hexagonal AlLuPd in P-62m, No. 189, (10-10)-oriented surface, film thickness 18.6 Å by hybrid DFT (HSE06) (remark: doubtful: it includes the strain energy of another functional's geometry) → surface energy σ 1.6 J m⁻²
orthorhombic GaMgPd in Pnma, No. 62 by hybrid DFT (HSE06) (remark: doubtful: it includes the strain energy of another functional's geometry) → formation energy per atom -0.7 eV/atom
orthorhombic F<sub>8</sub>MgSrZn<sub>2</sub> in Cmmm, No. 65, (010)-oriented surface, film thickness 10.6 Å by hybrid DFT (HSE06) → calculated band gap 6.6 eV
Ga4AlAs2Sb3 in Cm, neutral Ga vacancy (next to 2 As and 2 Sb), 30-atom cell by DFT (r2SCAN) → calculated largest energy gap near the Fermi level 0.572 eV, calculated electronic gap between occupied and empty levels 0.000 eV
tetragonal PS<sub>4</sub>Sc<sub>4</sub> in I4/m, No. 87, (110)-oriented surface, film thickness 5.8 Å by DFT (r2SCAN) → surface energy σ 1.2 J m⁻²
trigonal Ge<sub>5</sub>Sn in P-3m1, No. 164, V<sub>Ge</sub><sup>0</sup> defect (site 3 of 5), supercell of 36 atoms by DFT (r2SCAN) (remark: doubtful) → mean density of states in a window of roughly ±0.4 eV centred on E<sub>F</sub> 0.190 states/eV per atom
Ca4RhAg3 in R-3m, (10-10) surface, 5.8 Å film by DFT (r2SCAN) → surface energy σ 0.7 J m⁻²
tetragonal LaScSn<sub>6</sub> in P4/mmm, No. 123, Sc<sub>Sn</sub><sup>0</sup> defect (next to 4 Sc and 8 Sn), supercell of 32 atoms by DFT (r2SCAN) → average outward breathing displacement of the defect's nearest neighbours -0.010 Å, largest displacement of a host atom 0.198 Å
orthorhombic CuPSe in Pnma, No. 62, (001)-oriented surface, film thickness 8.0 Å by r2SCAN+SOC → work function Φ 5.2 eV
CuAu-ordered AlCuS<sub>2</sub>, Te<sub>S</sub> defect, substitution level 1/32 by DFT (LDA) (remark: doubtful: it includes the strain energy of another functional's geometry) → substitution energy E<sub>sub</sub> 1.7 eV
monoclinic As<sub>2</sub>CuY in C2/m, No. 12, Al<sub>As</sub> defect (4-fold site), substitution level 1/16 by DFT (r2SCAN) (remark: doubtful: the cells may differ in a second way, such as a distortion that only some of them made, so their differences needn't come from the stated change) → substitution energy E<sub>sub</sub> 2.2 eV
rhombohedral Pb<sub>3</sub>SSn<sub>2</sub>Te<sub>4</sub> in R3m, No. 160, (11-20)-oriented surface, film thickness 4.4 Å by PET-OMat-S (machine-learned potential) → surface energy σ 0.1 J m⁻²